Simulation summary

Task: estimate the DFT-PBE result for tetragonal CsK₂Na in P4/mmm, #123.
Answer: average DOS within approximately ±0.4 eV of the Fermi level 0.860 states/eV per atom and excess enthalpy over a mechanical mixture of P4/mmm CsK₃ and P4/mmm CsNa₃ 3.093 meV/atom

Q: What does DFT-PBE give for rhombohedral TiNbCN in R3m, #160?
A: The average DOS within approximately ±0.4 eV of the Fermi level is 0.340 states/eV per atom.

Task: estimate the DFT (LDA) result for Pb substituting for Al (site 1 of 3) in MoAl5 in P6322 (1 in 30).
Answer: average DOS within approximately ±0.4 eV of the Fermi level 0.209 states/eV per atom

Task: estimate the DFT-PBE result for a neutral missing Zn atom (v_Zn) in orthorhombic Pt₂AgZn in Pmmm, #47 (32-atom supercell at +1% (100) epitaxial strain, {100} in tetragonal indexing).
Answer: average DOS within approximately ±0.4 eV of the Fermi level 0.447 states/eV per atom

Q: What does DFT-PBE give for neutral interstitial Sn (Snᵢ) in tetragonal Ag₆InSn in P4/mmm, #123 (simulation box of 32 atoms) (remark: doubtful)?
A: The average DOS within approximately ±0.4 eV of the Fermi level is 0.317 states/eV per atom.

Task: estimate the DFT-r2SCAN result for cubic NbO in Pm3̄m, #221.
Answer: average DOS within approximately ±0.4 eV of the Fermi level 0.370 states/eV per atom

Task: estimate the rSCAN result for orthorhombic Ti₂Co₃GeSi₃ in Amm2, #38.
Answer: average DOS within approximately ±0.4 eV of the Fermi level 0.703 states/eV per atom

Task: estimate the DFT (LDA) result for a neutral missing Si atom (v_Si) (site 3 of 7) in rhombohedral Si₇CGe₆ in R3m, #160 (simulation box of 42 atoms).
Answer: average DOS within approximately ±0.4 eV of the Fermi level 0.212 states/eV per atom

Q: What does DFT-PBEsol give for pyrite-type RhTe₂?
A: The average DOS within approximately ±0.4 eV of the Fermi level is 0.621 states/eV per atom.

Task: estimate the revPBE+D3(BJ) result for rhombohedral HgGeSb₂ in R3m, #160.
Answer: average DOS within approximately ±0.4 eV of the Fermi level 0.343 states/eV per atom

Task: estimate the DFT (LDA) result for Si on the P site (Si_P) (next to 4 Nb and 2 Ta) in monoclinic Ta₂Nb₂AsP₃ in C2, #5 (16.7% Si doping) (remark: doubtful).
Answer: average DOS within approximately ±0.4 eV of the Fermi level 0.328 states/eV per atom

Q: What does DFT-PBEsol give for B substituting for N (site 2 of 4) in Nb3V2CN4 in Amm2 (12.5% B)?
A: The average DOS within approximately ±0.4 eV of the Fermi level is 0.504 states/eV per atom.